(0001) surface of β-Si3N4 with 6.0 OH and 6.0 NH groups per square nanometre, reaction O-H* + MoCl5 → O-MoCl4* + HCl at a full inhibitor layer of (dimethylamino)trimethylsilane (bound by SiMe3(NMe2) + H* → SiC3H9* + C2H7N; 2.0 per nm²), less one molecule per cell,, 1.50 nm² cell, gas at 10 Pa by transition-state theory on optB88-vdW//r2SCAN+rVV10 (remark: not checked against measurements; from a constrained structure, not a true saddle; the slab has a lower form; with estimated vibrations) -> base-10 logarithm of the per-site net rate in s⁻¹ at 250 °C, assuming no competing reactions 2.8, base-10 logarithm of the per-site net rate in s⁻¹ at 400 °C, assuming no competing reactions 2.6, base-10 logarithm of the per-site net rate in s⁻¹ at 550 °C, assuming no competing reactions 2.1
a-InGaZnO (In:Ga:Zn = 2:3:1), O atom (bonded to 1 In and 2 Ga; 2.75 Å from the defect) at interstitial H (charge -1; as a hydroxyl; nearest metals Ga at 2.5 Å, Ga at 2.6 Å, Ga at 2.6 Å, In at 2.9 Å and In at 2.9 Å) by r²SCAN (remark: such values missed their lab check; a learned potential made the glass; it may ionize in a larger cell; metals trap two of the electrons, and in HSE06 such forms are almost never as stable as charge +1) -> C_Q(¹⁷O) 5.07 MHz, EFG asymmetry parameter η 0.19
an isolated pair of neutral He and Nb atoms, lowest electronic state found, relative to the separate atoms by scalar-relativistic r2SCAN (remark: not checked against measurements) -> interaction energy at a separation of 0.7 Å 74.98 eV, interaction energy at a separation of 0.8 Å 47.56 eV, interaction energy at a separation of 0.9 Å 30.79 eV, interaction energy at a separation of 1 Å 19.97 eV, interaction energy at a separation of 1.1 Å 12.81 eV, interaction energy at a separation of 1.2 Å 8.076 eV
bare Ta(110) surface, ordered monolayer of the phosphonic acid C10H6F17O3P (R-PO(OH)2 → RPO3H* + ½ H2, R = 1H,1H,2H,2H-perfluorodecyl), 3.72 molecules per nm², 2 per cell by r2SCAN+rVV10 on rev-vdW-DF2 geometries (remark: not checked against measurements) -> ΔE_rxn per molecule (vs uncoated surface + gas, negative if favourable) -3.92 eV, surface work function prior to functionalisation 5.01 eV
clean W(110) surface, HfCl4 adsorbed on a full inhibitor layer of C6H6 (bound by C6H6 → C6H5* + ½ H2; 2.7 per nm²), 1.48 nm² cell by transition-state theory on r2SCAN+rVV10 (remark: not checked against measurements; with estimated vibrations) -> Arrhenius activation energy of molecular desorption at 250 °C 0.57 eV, log10 of the desorption prefactor of the molecularly adsorbed species in s⁻¹ at 250 °C 17.8, 150 °C rate constant for desorption as the intact molecule, as log10(k/s⁻¹) 11.0, 250 °C rate constant for desorption as the intact molecule, as log10(k/s⁻¹) 12.3
hydroxylated monoclinic ZrO2(-111) surface (4.5 bridging OH/nm²), C atom (in C5HF6O2; bonded to O and 2 C; one of 2 alike) of reacted hexafluoroacetylacetone (enol) (split into C5HF6O2 (on Zr) and H (on O)), coverage 0.75 per nm² by HSE06 ΔSCF on r2SCAN+rVV10 geometries (remark: its lab check passed, but had no case like this; other products may be lower; less sure, as electrons probably drifted into a level that the hole pulls down) -> binding energy E_b of the carbon 1s level with respect to the vacuum level of the surface without adsorbates (calibrated to one measured line) 293.03 eV
gas-phase reaction Si(NMe2)4 + NH3 → Si(NH2)(NMe2)3 + HNMe2 by ωB97M-V//PBE0-D3(BJ) (remark: not checked against measurements) -> reaction enthalpy change, ΔH_rxn (298 K) 8.6 kJ mol⁻¹, reaction Gibbs free energy at 298 K and 1 bar -5 kJ mol⁻¹, reaction Gibbs free energy at 500 K and 1 bar -15 kJ mol⁻¹, reaction Gibbs free energy at 700 K and 1 bar -24 kJ mol⁻¹
gas-phase dissociative ionization e⁻ + CoCl2(SMe2) → CoCl2⁺ + Me2S + 2 e⁻ by B2GP-PLYP-D3(BJ)//ωB97X-D3(BJ) (remark: not checked against measurements) -> thermochemical threshold E_th(0 K) 11.64 eV